With r²SCAN, we obtain for the (111) extrinsic stacking fault in GaP (F-43m, #216) (spacing between periodic images d = 50 Å) (remark: not checked against measurements) a computed band gap narrowing of 0.031 eV, a valence band edge relative to the perfect crystal's of 0.020 eV and a conduction band edge relative to the perfect crystal's of -0.011 eV.
Calculations on the intrinsic stacking fault (ISF) on (111) in ZnSe (F-43m, #216) (2% in-plane biaxial tension (strain), periodic images 45 Å apart) with HSE06 on r2SCAN geometries (remark: not checked against measurements; a shift away from the gap comes only from the repetition) yield a computed band gap narrowing of -0.017 eV, a valence band edge relative to the perfect crystal's of -0.007 eV and a conduction band edge relative to the perfect crystal's of 0.010 eV.
Calculations on the inclusion of four cubically stacked layers on (0001) in GaN (P63mc) (both faces together, repeated every 57 Å) with HSE06 on r2SCAN geometries (remark: not checked against measurements) yield a computed band gap narrowing of 0.185 eV, a valence band edge relative to the perfect crystal's of 0.096 eV, a conduction band edge relative to the perfect crystal's of -0.090 eV and a computed band gap without the fault of 3.214 eV.
With HSE06 on r2SCAN geometries, we obtain for the intrinsic stacking fault (ISF) on (111) in SiC (F-43m, #216) (compressed by 3% perpendicular to the plane, with the work term for that constant stress included, periodic images 49 Å apart) (remark: not checked against measurements; a shift away from the gap comes only from the repetition; not converged with the faults' spacing) a computed band gap narrowing of 0.007 eV, a valence band edge relative to the perfect crystal's of 0.021 eV and a conduction band edge relative to the perfect crystal's of 0.014 eV.
With r²SCAN, we obtain for the coherent twin boundary with (111) as the twin plane in GaAs (F-43m, #216) (rotation-type twin, boundary-to-boundary separation 36 Å) (remark: not checked against measurements; a shift away from the gap comes only from the repetition) a computed band gap narrowing of 0.003 eV, a valence band edge relative to the perfect crystal's of 0.012 eV and a conduction band edge relative to the perfect crystal's of 0.008 eV.
Calculations on the coherent twin boundary with (111) as the twin plane in InAs (F-43m, #216) (rotation twin, 2% biaxial tensile strain in the plane, repeat distance 35 Å) with HSE06 on r2SCAN geometries (remark: not checked against measurements; the cell has little or no gap) yield a computed band gap narrowing of 0.045 eV, a valence band edge relative to the perfect crystal's of 0.042 eV, a conduction band edge relative to the perfect crystal's of -0.003 eV and a computed band gap without the fault of 0.157 eV.
Calculations on the intrinsic stacking fault (ISF) on (111) in BAs (F-43m, #216) (spacing between periodic images d = 47 Å) with r²SCAN (remark: not checked against measurements; a shift away from the gap comes only from the repetition) yield a computed band gap narrowing of 0.016 eV, a valence band edge relative to the perfect crystal's of 0.045 eV and a conduction band edge relative to the perfect crystal's of 0.029 eV.
Calculations on the extrinsic stacking fault on (111) in C (Fd-3m) (repeated every 51 Å) with HSE06 on r2SCAN geometries (remark: a shift away from the gap comes only from the repetition) yield a computed band gap narrowing of 0.001 eV, a valence band edge relative to the perfect crystal's of 0.037 eV and a conduction band edge relative to the perfect crystal's of 0.035 eV.
Calculations on the antiphase boundary on (110) in CdTe (F-43m) (after sliding sideways from the ideal structure, under 2% tensile biaxial strain in the plane, repeated every 30 Å) with r²SCAN (remark: not checked against measurements) yield a computed band gap narrowing of 0.550 eV, a valence band edge relative to the perfect crystal's of 0.458 eV and a conduction band edge relative to the perfect crystal's of -0.093 eV.
With r²SCAN, we obtain for the IDB* inversion domain boundary on (11-20) in BeO (P63mc, #186) (spacing between periodic images d = 30 Å) (remark: not checked against measurements) a computed band gap narrowing of 0.070 eV, a valence band edge relative to the perfect crystal's of 0.064 eV and a conduction band edge relative to the perfect crystal's of -0.006 eV.
Calculations on the antiphase boundary on (110) in BN (F-43m) (after sliding sideways from the ideal structure, under 3% tensile strain along the plane's normal, counting the work against that constant stress, repeated every 30 Å) with r²SCAN (remark: not checked against measurements) yield a computed band gap narrowing of 1.159 eV, a valence band edge relative to the perfect crystal's of 1.071 eV and a conduction band edge relative to the perfect crystal's of -0.088 eV.
Calculations on the inversion domain boundary of Holt's type on (10-10) in InN (P63mc) (after sliding sideways from the ideal structure, repeated every 31 Å) with TASK on r2SCAN geometries (remark: not checked against measurements; a shift away from the gap comes only from the repetition) yield a computed band gap narrowing of 0.597 eV, a valence band edge relative to the perfect crystal's of 0.900 eV and a conduction band edge relative to the perfect crystal's of 0.303 eV.
With r²SCAN, we obtain for the extrinsic stacking fault on (0001) in InP (P63mc) (repeated every 51 Å) (remark: not checked against measurements; a shift away from the gap comes only from the repetition) a computed band gap narrowing of 0.020 eV, a valence band edge relative to the perfect crystal's of -0.005 eV and a conduction band edge relative to the perfect crystal's of -0.025 eV.
With HSE06 on r2SCAN geometries, we obtain for the (111) extrinsic stacking fault in AlN (F-43m, #216) (spacing between periodic images d = 48 Å) a computed band gap narrowing of 0.128 eV, a valence band edge relative to the perfect crystal's of 0.125 eV, a conduction band edge relative to the perfect crystal's of -0.003 eV and a computed band gap without the fault of 4.544 eV.
With TASK on r2SCAN geometries, we obtain for the intrinsic stacking fault (ISF) on (111) in InSb (F-43m, #216) (spacing between periodic images d = 53 Å) (remark: not checked against measurements; a shift away from the gap comes only from the repetition) a computed band gap narrowing of 0.000 eV, a valence band edge relative to the perfect crystal's of 0.009 eV and a conduction band edge relative to the perfect crystal's of 0.009 eV.
Calculations on the I2 stacking fault on (0001) in CdS (P63mc, #186) (spacing between periodic images d = 47 Å) with r²SCAN (remark: not checked against measurements) yield a computed band gap narrowing of 0.023 eV, a valence band edge relative to the perfect crystal's of 0.006 eV and a conduction band edge relative to the perfect crystal's of -0.017 eV.